Calculated properties

When Ba₄Zn₂In (space group R3̄m, #166) is calculated with r²SCAN, the asymmetry parameter of the electric field gradient at Zn is 0.00 and the asymmetry parameter of the electric field gradient at In is 0.00.
We ran r²SCAN + spin-orbit coupling on V₆Mn₅Ge (space group Immm, #71) and found that its magnetic anisotropy constant K is 0.060 MJ/m³ and its E_MAE is 0.0055 meV per magnetic atom.
When the P–Ru exchange defect in monoclinic RuP₄ (charge: 0) is calculated with r²SCAN, the antisite pair formation energy (nearby sites) is 4.02 eV.
We ran r²SCAN on Ag3AuTe2 (space group I4132) and found that its Au-site Vzz is -38.0 ×10²¹ V/m², its asymmetry parameter of the electric field gradient at Au is 0.00, its size of the Au NMR quadrupolar coupling CQ is 502 MHz and its highest ν_NQR(Au) is 251 MHz.
We ran r²SCAN on CoIrPt₁₄ (space group Amm2, #38) and found that its mean Bader charge on cobalt atoms is 0.78 e, its mean Bader charge on iridium atoms is 0.06 e and its mean Bader charge on platinum atoms is -0.06 e.
We ran r²SCAN with HSE06 band edges on a Nb antisite on the Mg site in corundum-type Mg₄Nb₂O₉ (Wyckoff 4d, x = 1/3, y = 2/3, z = 0.31) and found that its (+2/+3) triple donor level above the valence band is 3.50 eV, its (+2/+3) triple donor level below the conduction band is 1.77 eV, its (+1/+2) double donor level above the valence band is 3.73 eV, its (+1/+2) double donor level below the conduction band is 1.54 eV, its (0/+1) donor level above the valence band is 4.37 eV and its (0/+1) donor level below the conduction band is 0.90 eV.
When an Y atom occupying a Cd lattice site in CdO (space group Fm3̄m, #225) (at the chemical potential limit most favorable to the defect) is calculated with r²SCAN with HSE06 band edges (remark: further charges may be stable; Its formation energy is below zero at every Fermi level, so either the crystal takes up this defect in bulk, or a competing phase that would limit it isn't listed), the E_form at the VBM (q = 0) is -1.00 eV.
We ran r²SCAN on Ba₆Sn₂N (space group P2₁/c, #14) and found that its mean atomic volume is 39.5 Å³ per atom.